Formula & Symmetry & System & Theory & Remark & Result \\
\hline
indium gallium oxide (amorphous, 1 In per 2 Ga) & - & O atom (neighbours Ga at 1.86 Å (which has 5 O), In at 2.04 Å (5 O), In at 2.14 Å (6 O); H at 2.26 Å; 2.26 Å from the defect) at interstitial H (charge -1; as H on metal; nearest metals Ga at 1.5 Å, Ga at 2.1 Å, In at 2.8 Å, Ga at 2.8 Å and In at 2.9 Å) & HSE06 ΔSCF on r2SCAN geometries & not checked against measurements; a learned potential made the glass; usually not the lowest form at this charge; without the cell's charged background, about 0.2 eV higher per unit of positive charge & ΔBE(O 1s) relative to the O mean in the defect-free film -0.33 eV \\
SiO$_{2}$ on polar-face Al$_{0.25}$Ga$_{0.75}$N & - & O atom (bonded to 2 Si at 1.61 to 1.62 Å with an angle of 130°; 6.2 Å into the amorphous SiO2 from the interface at the N face (000-1) of Al0.25Ga0.75N) in a stack & HSE06 ΔSCF & atoms' shifts narrowly missed their lab check; one small model of the interface & O 1s chemical shift from the average binding energy in the bulk-like region of the amorphous SiO$_{2}$ -0.02 eV \\
HfO$_{2}$ on In$_{2}$O$_{3}$ (both amorphous) & - & O atom (bonded to 1 H at 0.97 Å and 2 In at 2.17 to 2.18 Å; bonded to the added H; 5.6 Å into the amorphous In2O3 from the interface) at an O vacancy with added 2 H (charge +4; 2.1 Å into the amorphous In2O3 from the interface) in a stack & PBEsol ΔSCF on HSE06 geometries & atoms' shifts narrowly missed their lab check; one small model of the interface; the passivant doesn't stay bonded at the defect & O 1s CLS vs. the same atom with the defect absent 2.71 eV; initial-state component of the O 1s CLS vs. the same atom in the defect-free cell 1.94 eV; final-state relaxation contribution to the O 1s BE shift vs. the same atom with no defect 0.77 eV \\
rutile tin(IV) oxide & No. 136 & Nb$_\text{Sn}$–Zn$_\text{Sn}$ center, charge -1, atom: O with 1 Nb at 1.87 Å, 1 Sn at 2.05 Å and 1 Zn at 2.32 Å, 1.9 Å from the defect & HSE06 ΔSCF on r2SCAN geometries & such values missed their lab check & ΔBE(O 1s) vs. defect-free bulk -0.51 eV \\
In-Ga-Zn oxide (amorphous, 1:3:6 metal atomic ratio) & - & O atom (neighbours Ga at 1.76 Å (which has 3 O), In at 2.08 Å (5 O), Zn at 2.11 Å (4 O); 3.23 Å from the defect) at an O vacancy (charge +2; the missing O was bonded to 2 Ga and 2 Zn; nearest metals Zn at 2.4 Å, Ga at 2.4 Å, Zn at 2.5 Å, Ga at 3.0 Å and Zn at 3.1 Å) & r2SCAN ΔSCF & not checked against measurements; a learned potential made the glass; without the cell's charged background, about 0.2 eV higher per unit of positive charge & ΔBE(O 1s) relative to the O mean in the defect-free film 0.31 eV \\
bare NiSi(010), in the setting Pnma, whose b is the shortest axis & - & O atom (in C3H5O; bonded to C, and to Si of the surface; accepting an H bond from O) of reacted EtCOOH (split into C3H5O (on Ni and Si) and OH (on Si)), coverage 0.89 per nm² & r2SCAN ΔSCF on r2SCAN+rVV10 geometries & not checked against measurements; the thin slab distorts; the surface is metastable, as it has a lower form; other products may be lower & core-level O 1s binding-energy shift (relative to O bonded to C in gaseous EtCOOH, after adding the adsorbate-free surface's work function) -1.94 eV; initial-state part of the O 1s shift (relative to O bonded to C in gaseous EtCOOH, after adding the adsorbate-free surface's work function) 1.60 eV; final-state (screening) part of the O 1s shift (relative to O bonded to C in gaseous EtCOOH, after adding the adsorbate-free surface's work function) -3.54 eV \\
amorphous Al2O3 on amorphous InGaZn4O7 & - & O atom (bonded to 1 Ga at 1.92 Å, 1 In at 2.17 Å and 2 Zn at 2.21 to 2.29 Å; 6.4 Å into the amorphous InGaZn4O7 from the interface) in a stack & r2SCAN ΔSCF on HSE06 geometries & atoms' shifts narrowly missed their lab check; one small model of the interface & O 1s chemical shift from the average binding energy in the bulk-like region of the amorphous InGaZn$_{4}$O$_{7}$ 0.31 eV \\
SiO$_{2}$/4H-SiC(1$\bar{1}$00) & - & O atom (bonded to 1 C at 1.47 Å and 1 Si at 1.65 Å with an angle of 128°; 1.2 Å into the amorphous SiO2 from the interface) in a stack & PBEsol ΔSCF on HSE06 geometries & atoms' shifts narrowly missed their lab check; one small model of the interface & O 1s chemical shift from the average binding energy in the bulk-like region of the amorphous SiO$_{2}$ -0.32 eV; O 1s BE shift due to initial-state effects, relative to the average BE inside the a-SiO$_{2}$ layer 0.60 eV; O 1s binding-energy shift due to final-state effects (reference: average line inside the amorphous SiO$_{2}$ film) -0.92 eV \\